DFT results

crystal; space group; system; method; remark; result
the aqueous cleavage of the Ge-H bond of Ge(SiH3)2(OH)-H (a cluster model of SiGe) by F⁻; -; 3 further explicit waters, etchant at 1 mol/L, associative path; r2SCAN-D4/SMD//B3LYP-D4; "this method missed its lab check; the change with temperature is unreliable; ωB97M-V's barriers for Ge and SiGe are far above those from measured etch rates"; log10(k_Eyring/s⁻¹) per bond at 80 °C with 1 mol/L etchant -6.8
hexagonal cadmium sulphide (CdS); P63mc; 1/3[1-100](0001) slip, glide-set plane, 2% in-plane biaxial tension; LDA on r2SCAN geometries; not checked against measurements; "unstable SFE with out-of-plane relaxation only 663 mJ/m²; generalized stacking fault energy (GSFE) at the end of the slip path, relaxed only normal to the fault plane 13.7 mJ/m²"
two-atom system of uncharged Cl and Xe in free space; -; lowest state found, impact parameter b = 0, vs. E_cm; scalar-relativistic r2SCAN; not checked against measurements; "distance of closest approach at 1 eV 2.288 Å; distance of closest approach at 3 eV 2.067 Å; distance of closest approach at 10 eV 1.768 Å; distance of closest approach at 30 eV 1.471 Å; distance of closest approach at 100 eV 1.155 Å; distance of closest approach at 300 eV 0.857 Å"
a single Ru adatom at a B step (with a triangular microfacet), with Sn in every third site of its edge, of Ru(0001); -; -; transition-state theory on r2SCAN+rVV10 with PBEsol's prefactor; "this method missed its lab check on barriers; the program warned about an electronic state; functionals disagree on its spin; the slab's magnetism may be an artefact; the added element's arrangement is assumed"; "terrace site-to-site jump frequency per path at 25 °C 44 s⁻¹; terrace site-to-site jump frequency per path at 100 °C 6900 s⁻¹; terrace site-to-site jump frequency per path at 250 °C 2.2e+06 s⁻¹; terrace site-to-site jump frequency per path at 400 °C 5.3e+07 s⁻¹"
post-reaction complex for the gas-phase silyl transfer Al(CH3)2Cl + SiH4 → Al(SiH3)(CH3)2 + HCl; -; singlet state; PW6B95-D3(BJ)//ωB97X-D3(BJ); not checked against measurements; 298 K enthalpy referenced to the isolated reactants 142.6 kJ/mol
CH2NH* → CH2N* + H* on Al/Sc-terminated Al3Sc(111); -; -; harmonic transition-state theory on optB88-vdW//rev-vdW-DF2; the same calculation in rev-vdW-DF2 missed its lab check on barriers; "base-10 logarithm of the forward reaction rate constant in s⁻¹ at 200 °C 0.0; base-10 logarithm of the forward reaction rate constant in s⁻¹ at 300 °C 2.4; base-10 logarithm of the forward reaction rate constant in s⁻¹ at 400 °C 4.0; log10 of the site-normalized backward rate constant in s⁻¹ at unit coverages, 300 °C 0.7; log10 of the fraction of gas-phase collisions with the surface that lead to reaction at 300 °C 0.0"
vacuum-separated ZrO2 (001) slab containing 6 cation planes and constructed from the tetragonal structure (space group P42/nmc); -; indices based on a 3.6 × 3.6 × 5.2 Å unit cell, -1.5% in-plane biaxial strain, no adsorbates; r2SCAN+rVV10; "not checked against measurements; the k-mesh can miss a band edge"; "E_vac − E_VBM averaged over both surfaces 7.80 eV; χ (mean of both faces) 3.73 eV; theoretical band gap (counting any surface states) 4.07 eV"
two-atom system of uncharged O and Mg in free space; -; lowest of the calculated electronic states; scalar-relativistic r2SCAN; -; "HOMO energy at 1.3 Å -5.19 eV; HOMO energy at 1.4 Å -5.42 eV; HOMO energy at 1.5 Å -5.62 eV"